Compound & Space group & Case & Theory & Remark & Result \\
\hline
CaTe & P6$_3$/mmc & +1% uniaxial strain along [1-100] & PET-OMat-S+D3(BJ) (machine-learned potential) & - & strain energy E$_s$ 0.513 meV per atom; uniaxial stress σ (positive in tension) 0.517 GPa \\
B$_4$PNSb$_2$ & R3m & - & PET-OMAD-S (machine-learned potential) & - & softest optical mode frequency at q = 0 (negative if unstable) -56.92 cm⁻¹ \\
Al$_2$Te$_5$ & Cmc2$_1$ & +1% biaxial strain in the (001) plane & HSE06+D3 & - & first-shell Te bond distance (max.) 3.006 angstrom; out-of-plane strain ε$_⊥$ for the (001) orientation -0.745 % \\
In$_5$NP$_2$As$_2$ & R3m & -0.8% biaxial strain in the (0001) plane & PBEsol & without LO-TO splitting & highest optical phonon frequency at Γ 498 cm⁻¹ \\
TiWSe$_3$Te & P3m1 & -3% biaxial strain in the (0001) plane & HSE06+D3(BJ) & - & electronic DOS in a window of about ±0.4 eV centered on the Fermi energy 0.275 states/eV per atom; strain energy E$_s$ 18.81 meV per atom; mean in-plane normal stress in the tension-positive convention -4.852 GPa \\
AgMn2InTe4 & I-42m & - & MS0 & - & E$_{form}$ -0.4 eV atom⁻¹ \\
ZnRuY & P-6m2 & - & HSE06 & doubtful: it includes the strain energy of another functional's geometry & E$_{form}$ -0.3 eV atom⁻¹ \\
M'-TaGdO$_4$ & - & +3% shear strain between [010] and [100] & PET-OMat-S (machine-learned potential) & without LO-TO splitting & highest optical phonon frequency at Γ 781 cm⁻¹ \\